Simulation summary

Task: estimate the PET-OMAD-S (machine-learned potential) result for SrYAgIn (I-4m2).
Answer: average volume per atom 26.9 Å³/atom

Q: What does PBEsol give for TiMn4Ga (F-43m)?
A: The average volume per atom is 11.9 Å³/atom.